* AlB2-type titanium diboride, substrate: TiN(111): r²SCAN strain at the best simple match to TiN(111) 1.1 %, strain at the best match to TiN(111) that keeps its symmetry 1.1 %, strain at the best simple match to TiN(111) that keeps its symmetry 1.1 %, smallest cell that fits TiN(111) within 2% 8.00 Å²
* Mo3Cr3N5 (Cm), substrate: TiN(111): r²SCAN strain at the best simple match to TiN(111) 5.8 %, smallest cell that fits TiN(111) within 2% 93 Å²